Computed values

A Mg-on-Ni substitution in MnP-type NiSi was studied in GGA-PBEsol (remark: not checked against measurements), where its minimum principal component of the elastic dipole tensor (positive = expansive) equals 9.9 eV, its P_2, elastic dipole tensor eigenvalue with P_1 ≤ P_2 ≤ P_3 (positive for expansion) equals 12.3 eV and its largest principal value of the elastic dipole tensor (positive for lattice expansion) equals 12.3 eV.

A Ti interstitial in ferroelectric LiTaO3 was studied in r2SCAN with HSE06 band edges (remark: a lower state may be missing; the guest may have taken a host atom's site; less sure for a partly filled d or f shell; a charge may not be stable; the host's gap is unsure), where its (+2/+3) level relative to the valence band maximum equals 4.56 eV, its (+2/+3) level's depth below the conduction band minimum equals 0.87 eV, its (+1/+2) level relative to the valence band maximum equals 4.72 eV and its (+1/+2) level's depth below the conduction band minimum equals 0.71 eV.

Within r²SCAN, the complex formed by an Al-on-In substitution and a Si-on-In substitution in bixbyite In2O3 (charge state +1, on the In site with 6 O neighbors at 2.18 Å and the In site with 6 O neighbors at 2.13–2.23 Å) (remark: such values missed their lab check) is found to have an O 1s binding energy shift relative to defect-free bulk in the initial-state approximation (single atom 3.2 Å from the defect centre) of -0.36 eV, an O 1s binding energy shift relative to defect-free bulk in the initial-state approximation (single atom 3.4 Å from the defect centre) of 0.10 eV, an O 1s binding energy shift relative to defect-free bulk in the initial-state approximation (single atom 3.5 Å from the defect centre) of 0.67 eV, an oxygen 1s initial-state core-level shift (CLS) in binding energy with respect to the pristine crystal, for the one atom with the lower value among 2 inequivalent types 3.6 Å from the center of the defect of 0.13 eV, an initial-state chemical shift of the oxygen 1s binding energy, referenced to the perfect lattice, for the atom with the higher value of 2 distinct kinds lying 3.6 Å from the centre of the defect of 0.47 eV and an O 1s binding energy shift relative to defect-free bulk in the initial-state approximation (single atom 4.5 Å from the defect centre) of 0.51 eV.

Within DFT-LDA, (Ga, Cl) co-doped rutile TiO2 with 1 Ga replacing Ti and 1 Cl replacing O in 8 formula units (clamped single-domain crystal at 0 K, lowest-energy atomic arrangement found, optimized at zero stress, space group Cm, referred to ideal rutile axes a ≤ b) (remark: the same calculation in r2SCAN+rVV10 missed its lab check; the cell is polar, so this may be a frozen ferroelectric's response; undoped rutile TiO2 comes out much too soft) is found to have a dielectric constant along b between fields of ±1 MV/cm of 81.4, a polarisation response to a 1 MV/cm field along b, in the less polarisable sense of 6.85 μC/cm², a stored energy density at 1 MV/cm along the b axis for the stiffer field polarity of 3.07 J/cm³, an induced polarisation along the b axis at 1 MV/cm (softer polarity) of 7.39 μC/cm² and a b-axis energy storage density (ESD) at 1 MV/cm in the softer sense of 3.30 J/cm³.

A recoiling Si atom in SiGe in F-43m (bonded to 4 Ge, 144-atom cell at 0 K, kicked along [0.27 -0.77 1], 48° from pointing at a bonded neighbour, on a line that passes 1.0 Å from the Si atom 3.8 Å ahead, one trajectory after a recoil of 11.9 eV) was studied in r2SCAN molecular dynamics, where its kinetic energy of the primary knock-on atom at 37.53 fs equals 4.05 eV, its kinetic energy of the primary knock-on atom at 55.14 fs equals 1.85 eV, its kinetic energy of the primary knock-on atom at 83.97 fs equals 0.69 eV, its kinetic energy of the primary knock-on atom at 123.71 fs equals 0.42 eV, its kinetic energy of the primary knock-on atom at 188.3 fs equals 0.03 eV and its kinetic energy of the primary knock-on atom at 277.73 fs equals 0.04 eV.

Within r2SCAN-D4//ωB97X-D3(BJ), the gas-phase dissociative ionization e⁻ + MnCp(OH) → Mn(OH)⁺ + Cp + 2 e⁻ (remark: not checked against measurements) is found to have a thermodynamic energy threshold E_thr at 0 K of 10.65 eV.

An O atom (bonded to H and C) of gaseous phenol (in the isolated-molecule limit) was studied in HSE06 ΔSCF on r2SCAN+rVV10 geometries, where its O 1s core-electron binding energy (CEBE) relative to vacuum after calibration to a single measured line equals 539.32 eV and its shift in O 1s core ionisation energy relative to oxygen attached to 2 H in H2O gas equals -0.58 eV.

Within RPBE, Os grown pseudomorphically on V(100) (remark: the same calculation in r2SCAN+rVV10 missed its lab check on wetting; the slab's magnetism may be an artefact) is found to have a wetting energy per atom for monolayer 1 (relative to unstrained bulk metal, negative if wetting is favorable) of -0.37 eV, a differential formation energy per atom of monolayer 2 (reference: unstrained bulk metal) of 1.10 eV, a differential formation energy per atom of monolayer 3 (reference: unstrained bulk metal) of 0.38 eV, a first-monolayer wetting energy per unit area relative to the bulk metal (negative = wetting) of -0.65 J/m^2, a cohesive energy per atom of the first monolayer on the substrate, including film–substrate bonding, vs. free atoms (positive = bound) of 7.96 eV and an energy per film atom to move the first monolayer from on top of the substrate to just below its top layer of -0.38 eV.

the reaction CH3CC* → CH2CC* + H* on Al/Rh-terminated RhAl(110) was studied in harmonic transition-state theory on rev-vdW-DF2 (remark: this method missed its lab check on barriers), where its base-10 logarithm of the forward reaction rate constant in s⁻¹ at 200 °C equals 1.8, its base-10 logarithm of the forward reaction rate constant in s⁻¹ at 300 °C equals 3.7, its base-10 logarithm of the forward reaction rate constant in s⁻¹ at 400 °C equals 5.1 and its log10 of the backward rate constant in site⁻¹ s⁻¹ at 300 °C and unit coverages equals 6.9.

A surface Mo atom (bonded to 2 O and 10 Mo, and to I of the adsorbate; 1.1 Å below the adsorbate-free surface's top heavy atom) beside intact adsorbed EtI on Mo(110), with half a layer of O in threefold hollows (2×1) (coverage 0.89 per nm²) was studied in RPBE ΔSCF on r2SCAN+rVV10 geometries (remark: its lab check passed, but had no case like this), where its Mo 3d5/2 core-electron binding energy (CEBE) from E_F on a scale anchored to one measured line equals 228.27 eV and its XPS chemical shift of Mo 3d5/2 from the substrate component equals 0.37 eV.

Within r2SCAN+rVV10, a freestanding (100)-oriented ZrO2 thin film 6 cation layers thick, cut from the ferroelectric orthorhombic Pca2_1 phase (c is the polar axis, O adatoms bound as peroxide, 1 per 26 Å² on each surface) (remark: not checked against measurements; it may have no barrier to the lower form; only metastable) is found to have a mean nearest-neighbor cation–anion distance in cation layer 1 from the surface (two-face average) of 2.110 angstrom, a mean nearest-neighbor cation–anion distance in cation layer 2 from the surface (two-face average) of 2.128 angstrom and a mean nearest-neighbor cation–anion distance in cation layer 3 from the surface (two-face average) of 2.135 angstrom.

Within ωB97M-V//PBE0-D3(BJ), gaseous CrCp2 (remark: a ground state's spin is unsure) is found to have a ground-state 2S+1 of 3.

A Ti-on-Al substitution in 2H-AlN (uncharged, 1 unpaired spin per defect, 1×10^20 defects per cm³, mean over directions) was studied in r2SCAN + T-matrix and Boltzmann transport (remark: this method missed its lab check; leaves out scattering by the defect's spin or reorientation), where its decrease in the lattice contribution to the thermal conductivity at 300 K equals 52 % and its extra thermal resistivity at T = 300 K equals 3.2 m K/kW.

Within rev-vdW-DF2, the surface reaction NH2NH_ads → NH2_ads + NH_ads over Rh(111) (remark: not checked against measurements) is found to have a Δ_rE for separately adsorbed species of -1.18 eV.

The reaction OH* + toluidine → C7H8N* + H2O (toluidine = p-toluidine) on non-crystalline HfO2 with 6.7 surface OH groups per square nanometer (1.19 nm² supercell, gas pressure 10 Pa) was studied in transition-state theory on optB88-vdW//r2SCAN+rVV10 (remark: not checked against measurements; one patch of a glass that a learned potential made; with estimated vibrations), where its k_B T² d ln k_des/dT for the gaseous product at 250 °C equals 0.89 eV and its log10 of the rate coefficient for desorption of the gaseous product in s⁻¹ at 250 °C equals 8.0.

The V_Si–N complex in orthorhombic TiSi2 in Fddd, #70 (N coordinated by 1 Si and 3 Ti, vacancy formation energy included, N referenced to N2 gas and removed Si to elemental Si) was studied in RPBE on rescaled r2SCAN geometries (remark: not checked against measurements), where its heat of solution without zero-point correction equals 2.29 eV and its solution energy including r2SCAN zero-point energy equals 2.30 eV.

Within r²SCAN, P on N's site at the threading edge (a-type) dislocation in GaN in P63mc (Burgers vector 1/3⟨11-20⟩, line along [0001], glide plane (1-100), core structure: 5/7 ring, one defect per 10.4 Å of line) is found to have a nearest-neighbour distance of P in the bulk, charge state 0 of 2.2 angstrom, a Löwdin charge of P in the bulk, charge state 0 of -0.21 e and a bulk defect relaxation volume (q = 0) of 14.3 Å^3.

Within r²SCAN, the polar Pca2₁ phase of HfO2 with 6.25 cat.% Sm and compensating vacancies on 1.56% of O sites (mechanically free, single Hf30Sm2O63 SQS, monodomain, long axis as 1, polarization as 3, sign of P taken from the fluorite reference) (remark: not checked against measurements) is found to have an elastic stiffness C11 of 357 GPa, an elastic stiffness C22 of 388 GPa, an elastic stiffness C33 of 386 GPa, an elastic stiffness C23 of 126 GPa, an elastic stiffness C13 of 107 GPa and an elastic stiffness C12 of 138 GPa.

Within optB88-vdW//rev-vdW-DF2, the reaction Ir(MeCp)(chd)* → Ir(chd)* + (MeCp)* on Ir(111) precovered with 3.7 NH per nm² (1.61 nm² cell, chd: 1,3-cyclohexadiene) (remark: the same calculation in rev-vdW-DF2 missed its lab check on clean surfaces' barriers; the search may have missed a lower arrangement of the layer; the clean surface's value is doubtful; DFT didn't follow the whole path; it binds differently on the clean surface) is found to have a ΔΔE_TS (covered − clean, each vs. gas phase) of 0.80 eV.

Within r2SCAN ΔSCF on r2SCAN+rVV10 geometries, an O atom (in CH3Cl3MoO; bonded to C and Mo) of the adsorbed product of the step O-MoCl4* + MeOH → O-MoCl3(OMe)* + HCl (earlier: MoCl5 binds at O-H and loses Cl as HCl) on α-cristobalite SiO2(101) with 4.9 single silanols per nm² (coverage 0.61 per nm²) (remark: not checked against measurements; the product may have lower forms) is found to have an O 1s core-level shift relative to O bonded to H and C in gas-phase methanol of -0.97 eV, an initial-state part of the O 1s shift (relative to O bonded to H and C in gaseous MeOH) of 2.25 eV and a final-state (screening) part of the O 1s shift (relative to O bonded to H and C in gaseous MeOH) of -3.22 eV.

Within ωB97M-V/C-PCM//B3LYP-D4 with no outer waters, the reaction [Zn(NO3)(H2O)5]⁺ + NO3⁻ ⇌ [Zn(NO3)2(H2O)4] + H2O in water (ligand, in any protonation state: nitrate) (remark: the same calculation in ωB97M-V/SMD missed its lab check) is found to have a log10 of the complex formation constant at 25 °C of 2.7.

Within r²SCAN, an O atom (bonded to 3 In at 2.04 to 2.09 Å) in amorphous In-Ga-Zn-O (In:Ga:Zn = 1:1:2) (quenched, defect-free, sample ID 5) (remark: such values missed their lab check; a learned potential made the glass) is found to have a C_Q (e²qQ/h) of ¹⁷O of 6.11 MHz and an EFG asymmetry parameter η of 0.40.

gaseous MoF3Cl2 (name: dichlorotrifluoromolybdenum) was studied in B2GP-PLYP-D3(BJ)//ωB97X-D3(BJ) (remark: not checked against measurements), where its vertical ionization energy equals 9.57 eV, its adiabatic ionisation potential (AIP) equals 9.36 eV, its VEA equals 3.04 eV, its adiabatic electron affinity (EA_a) equals 3.57 eV and its anion VDE equals 3.93 eV.

Pt at a substitutional site in Si-I (charge -1, spin 1/2, about C1 symmetry, nucleus: Si with 4 Si at 2.34 to 2.36 Å, 3.86 Å from the atom with the most spin) was studied in r2SCAN on HSE06 geometries (remark: not the lowest state that a search found; the ground state is unsure), where its atomic spin population (Voronoi partitioning) equals 0.040 electrons.

An O atom (bonded to 1 In, 1 Ga and 1 Zn; 3.04 Å from the defect) at an O vacancy (charge 0; the missing O was bonded to 1 In, 1 Ga and 2 Zn; nearest metals Ga at 1.5 Å, Zn at 1.8 Å, In at 2.3 Å, Zn at 2.6 Å and Ga at 3.4 Å) in a-InGaZnO4 obtained at a quenching rate of 270 K ps⁻¹ was studied in HSE06 on r2SCAN geometries (remark: such values missed their lab check; a learned potential made the glass; the structure isn't a minimum in HSE06; includes a lasting rearrangement of the glass), where its C_Q (e²qQ/h) of ¹⁷O equals 4.72 MHz.

I substituting for one Si atom in the outermost atomic layer of Si-terminated NiSi2(111) (off-site relaxation of I) was studied in r2SCAN+rVV10 on rescaled rev-vdW-DF2 geometries (remark: the same calculation in rev-vdW-DF2 missed its lab check on pure metals), where its substitutional formation energy E_f (μ_I from gaseous HI minus 1/2 H2, μ_Si from bulk solid Si) equals -0.41 eV and its ΔE_seg (this site minus the equivalent site at 4.6 Å depth) equals -5.16 eV.

an isolated pair of neutral Ca and Co atoms (lowest electronic state found, head-on collision, by centre-of-mass energy) was studied in scalar-relativistic LDA (remark: not checked against measurements), where its minimum approach distance at an energy of 1000 eV equals 0.502 angstrom and its minimum approach distance at an energy of 3000 eV equals 0.3355 angstrom.

the gas-phase reaction HN(CH3)2 + cyclo[CH2SiH2CH2SiH2] → CH3N(CH3)SiH2CH2SiH2CH3 (second reactant: a molecular model of a carbosilane ring of two Si; surface modeled: a low-k organosilicate) was studied in ωB97X-D3(BJ), where its d(H-N) for the reacting bond of reactant 1 equals 1.01 angstrom, its Mayer bond order of the first reactant's reacting hydrogen–nitrogen bond equals 0.98, its length of the reacting Si–C bond in the second reactant equals 1.89 angstrom, its Mayer bond order of the reacting Si-C bond in the second reactant equals 1.03 and its q_Hirshfeld(Si) at the reaction site in reactant 2 equals 0.34 e.

the polar Pca2₁ phase of Hf0.5Zr0.5O2 with 3.12 cat.% Co and compensating vacancies on 1.56% of O sites (zero stress, one Zr16Hf15CoO63 SQS supercell, coherent switching, oxygen moving across the cation planes, Pbcm pathway) was studied in DFT-LDA (remark: not checked against measurements), where its transition-state energy for polarization switching, relative to the initial polar state equals 139.6 meV per formula unit, its ΔE between final and initial polarization states, E_final − E_initial, with dopants kept on their original sites equals 0.2 meV per formula unit and its half the switched polarization along c equals 66.1 μC/cm².

An O atom (neighbours Zn at 1.95 Å (which has 4 O), Zn at 2.12 Å (5 O), In at 2.16 Å (5 O), In at 2.17 Å (5 O); 3.87 Å from the defect) at interstitial H (charge -1; as H on metal; nearest metals Zn at 1.6 Å, In at 2.0 Å, Zn at 2.3 Å, Zn at 2.8 Å and In at 3.3 Å) in a-In-Zn-O (cation ratio In:Zn = 1:2) was studied in HSE06 on r2SCAN geometries (remark: such values missed their lab check; a learned potential made the glass; usually not the lowest form at this charge), where its C_Q (e²qQ/h) of ¹⁷O equals 1.97 MHz and its EFG asymmetry parameter η equals 0.34.

Within r2SCAN+rVV10, a shorted capacitor of tetragonal (P4mm) PbZr0.5Ti0.5O3 (001) between SrO-ended SrRuO3(001) electrodes (17 cation planes thick, ending in (Zr,Ti)O2, ordered alloy, cubic perovskite SrRuO3 strained to fit the film, abrupt single-domain model, at the interface that the polarization points away from) (remark: not checked against measurements) is found to have an area-normalised count of contacts from film oxygen to electrode strontium of 25.2 per nm², a length of the shortest contact between oxygen in the film and strontium in the electrode of 2.60 angstrom, an average O(film)–Sr(electrode) bond length of 2.60 angstrom, an area-normalised count of contacts from film zirconium to electrode strontium of 12.6 per nm², a length of the shortest contact between zirconium in the film and strontium in the electrode of 3.43 angstrom and an average Zr(film)–Sr(electrode) bond length of 3.43 angstrom.

Within GGA-PBEsol, anatase TiO2 ((001) film at -0.5% biaxial strain, space group I41/amd) (remark: not checked against measurements) is found to have a calculated E_gap of 2.2 eV.